{"formula": "In-Ga-Zn oxide (amorphous, 2:3:1 metal atomic ratio)", "case": "O atom (bonded to 1 In, 2 Ga and 1 Zn; to 1 In, 1 Ga and 1 Zn without the defect; 3.61 Å from the defect) at an O vacancy holding one H (charge -1; as H on metal; the missing O was bonded to 1 In, 2 Ga and 1 Zn; nearest metals Zn at 1.6 Å, Ga at 2.0 Å, Ga at 2.1 Å, In at 2.5 Å and Ga at 2.9 Å)", "xc": "LAK on r2SCAN geometries", "remark": "such values missed their lab check; a learned potential made the glass; it may ionize in a larger cell; metals trap two of the electrons, and in HSE06 such forms are almost never as stable as charge +1", "NQCC C_Q for ¹⁷O [MHz]": -3.63}